DFT results

crystal  system  functional  remark  stable charge state at the a-InGaZn4O7 VBM [e]  thermodynamically stable charge state for EF at the a-InGaZn4O7 CBM [e]
interstitial Cl near the interface of amorphous HfO2 on amorphous InGaZn4O7  3.2 Å into the amorphous InGaZn4O7 from interface 2, bonded to 3 Hf + 1 In + 1 Zn at charge +3, bonded to 2 Zn at charge -1  r²SCAN  one site in one model; shallow levels aren't counted  1  -1